According to r²SCAN ΔSCF on r²SCAN+rVV10 geometries, a Br atom (bonded to Ti, and to Ir of the surface; one of 3 alike) of intact adsorbed TiBr4 on O-covered Ir(111) (0.25 ML, fcc sites, 2×2) (coverage 0.98 per nm²) (remark: not checked against measurements; at best metastable, as a reacted form is lower; a bond of the surface opens) has a Br 3d5/2 binding energy shift relative to Br bonded to Ti in gas-phase TiBr$_4$ (work function of the adsorbate-free surface added) of -1.84 eV, a Br 3d5/2 BE shift, initial-state part (adsorbate-free surface WF added, reference: Br bonded to Ti in gas-phase TiBr$_4$) of 0.52 eV and an electronic relaxation part of the work-function-corrected bromine 3d5/2 XPS shift vs. Br attached to Ti in TiBr$_4$ vapour (Φ of the adsorbate-free surface added) of -2.36 eV.